DFT results

Formula, Symmetry, Method, Remark, Energy of mixing from Si3N4 and Ge3N4 in the Fd-3m structure [meV/atom]
Si₅GeN₈, R3̄m, DFT (LDA), doubtful: it includes the strain energy of another functional's geometry, 42.65